First-principles data

[r2SCAN+rVV10] 2H-MoTe2 [P6_3/mmc, hexagonal], substitutional F on the Te site: Bader charge of the F atom (defect charge +1) = -0.74 e, Bader charge of the F atom (defect charge 0) = -0.75 e
[r²SCAN] ordered Ga0.25Al0.75P [P-43m, cubic], F at an interstitial site, atomically ordered alloy: Bader charge of the F atom (defect charge +1) = -0.91 e, Bader charge of the F atom (defect charge -1) = -0.98 e